First-principles data

Q: What does r2SCAN give for BaThAt6 (space group R-3) (temperature: 200)?
A: The lattice thermal conductivity along the most conductive direction at 200 K (BTE, r2SCAN) is 0.23 W/m-K, the average lattice thermal conductivity κL at 200 K without isotope scattering (Boltzmann transport equation, r2SCAN) is 0.22 W/m-K, the r2SCAN BTE 4ph share of heat-carrying phonon scattering at T = 200 K is 25 %, the κ-weighted median phonon MFP (r2SCAN, BTE, 200 K) is 3.2 nm, the lattice thermal conductivity along the a axis at 200 K from the Boltzmann transport equation with r2SCAN is 0.22 W/m-K and the r2SCAN lattice thermal conductivity κL in the b direction at 200 K from the phonon Boltzmann equation is 0.22 W/m-K.